First-principles data

the gas-phase dissociative ionization e⁻ + MgCl(NHMe) → Mg(NHMe)⁺ + Cl + 2 e⁻ was studied in CCSD(T)//ωB97X-D3(BJ) (remark: not checked against measurements), where its Eth (thermochemical, 0 K) equals 11.85 eV.
Within HSE06, a missing Mg atom (VMg) in rock salt magnesium oxide (charge +2, spin 2, about D4h symmetry, nucleus: Mg with 6 O at 2.06 to 2.13 Å, 2.13 Å from the atom with the most spin, mean of 4 alike) (remark: HSE06, which gave the structure, may spread the hole too far) is found to have a magnesium-25 quadrupole coupling constant eQV_zz/h of -3.07 MHz, an EFG asymmetry parameter η of 0.32, a Voronoi spin population of the atom of -0.009 electrons, a PAW-sphere s spin population of the atom of -0.002 electrons, a p-orbital spin population in the atom's PAW sphere of -0.002 electrons and a d-orbital spin population in the atom's PAW sphere of -0.001 electrons.